Formula, System, Method, Remark, ¹⁷O quadrupolar coupling constant C_Q [MHz]
InGaZnO4 in the amorphous phase, "O atom (bonded to 2 In and 2 Zn; 3.08 Å from the defect) at interstitial H (charge -1; as a hydroxyl; nearest metals Ga at 2.2 Å, Zn at 2.3 Å, Ga at 2.7 Å, Ga at 2.7 Å and In at 3.0 Å)", LAK on r²SCAN geometries, "such values missed their lab check; a learned potential made the glass; metals trap two of the electrons, and in HSE06 such forms are almost never as stable as charge +1", 1.70